Compound; Space group; Case; Theory; Remark; Result
intermetallic Mn2CoAl; #216; cadmium at the aluminum position, substituted fraction x = 1/8; r2SCAN meta-GGA; doubtful: the run may have ended in a false, metastable or unconverged electronic or spin state; "lattice constant a 5.925 Å; mean distance from the doped site to its 8 nearest neighbours 2.645 Å; change in volume per atom 0.925 %"
Na2MnSnSe4 (sodium manganese tin selenide); #82; aluminum at the manganese position, substituted fraction x = 1/4; r2SCAN meta-GGA; -; "lattice constant a 6.827 Å; lattice constant c 9.823 Å; mean distance from the doped site to its 4 nearest neighbours 2.387 Å; change in volume per atom -1.895 %"
SrTa4O11 (strontium tantalum oxide); #182; calcium at the tantalum position (site 2 of 2), substituted fraction x = 1/8; GGA-PBEsol; -; "lattice constant a 6.363 Å; lattice constant c 12.46 Å; mean distance from the doped site to its 6 nearest neighbours 2.235 Å; change in volume per atom 3.644 %"
intermetallic TiTaSn4; #140; hafnium at the titanium position, substituted fraction x = 1/4; r2SCAN meta-GGA; -; "lattice constant a 6.962 Å; lattice constant c 11.30 Å; mean distance from the doped site to its 10 nearest neighbours 3.029 Å; change in volume per atom 1.188 %"